First-principles data

Formula  Symmetry  Case  Theory  Remark  Surface energy [J/m2]
AlGa2N3 (010)  #44  film thickness 14.3 Å  MACE-MPA-0 (machine-learned potential)  -  1.59
GaInBAs3 (11-20)  #156  film thickness 3.9 Å  r2SCAN meta-GGA  doubtful: it includes the strain energy of another functional's geometry  0.30
CuAl2 (001)  #10  film thickness 6.6 Å  r2SCAN meta-GGA  doubtful: it includes the strain energy of another functional's geometry  1.02
CdSiCTe  P3m1  (11-20) surface, 3.9 Å film  DFT (PBE)  doubtful: it includes the strain energy of another functional's geometry  0.35
AlAg2Sc (110)  #225  film thickness 6.9 Å  DFT (PBEsol)  -  1.34
Ta4HfC5 (100)  #12  film thickness 18.3 Å  PET-MAD-S 1.6 (machine-learned potential)  -  3.74
Si3C2Ge (110)  #20  film thickness 13.6 Å  PET-OMat-S (machine-learned potential)  -  1.30
MoP2  Cmc21  (010) surface, 22.3 Å film  r²SCAN+rVV10  doubtful: it includes the strain energy of another functional's geometry  1.66
HfTaNbC3  Imm2  (010) surface, 6.7 Å film  DFT (PBEsol)  -  1.77
B3 MgTe (110)  -  film thickness 20.7 Å  rSCAN  doubtful: it includes the strain energy of another functional's geometry  0.37
InSn (010)  #12  film thickness 6.7 Å  PET-OMAD-S (machine-learned potential)  -  0.41
AlInSb2 (11-20)  #156  film thickness 4.5 Å  PET-OMat-S (machine-learned potential)  -  0.34
V2MnFe  P4/mmm  (110) surface, 8.0 Å film  DFT-LDA  doubtful: it includes the strain energy of another functional's geometry  3.29
AgAl3 (111)  #221  film thickness 9.4 Å  EAM (force field)  -  0.95
Ga4PAs3 (010)  #8  film thickness 8.0 Å  PET-OMAD-S+D3(BJ) (machine-learned potential)  -  0.98
CdZnS2  P3m1  (11-20) surface, 6.0 Å film  DFT (PBE)  -  0.32
YPtBi  F-43m  (110) surface, 7.2 Å film  MACE-MPA-0+D3(BJ) (machine-learned potential)  -  1.38
ZrSc2CaO6 (010)  #14  film thickness 7.7 Å  rigid-ion Morse (force field)  -  1.31
NbWGe2Si2  C2/m  (100) surface, 16.3 Å film  r²SCAN+rVV10  doubtful: it includes the strain energy of another functional's geometry  1.99
CdHgSeTe  P3m1  (11-20) surface, 8.8 Å film  DFT-LDA  -  0.26
wurtzite CdTe (10-10)  #186  film thickness 15.7 Å  DFT (PBEsol)  doubtful: it includes the strain energy of another functional's geometry  0.23
PdSe2  Pa-3  (001) surface, 12.5 Å film  DFT (PBE)  -  0.21
BiCuOTe (100)  #129  film thickness 8.0 Å  PBE+D3(BJ)  doubtful: it includes the strain energy of another functional's geometry  0.67
Al2Ga3P5 (11-20)  #160  film thickness 3.9 Å  PET-OMAD-S (machine-learned potential)  -  0.77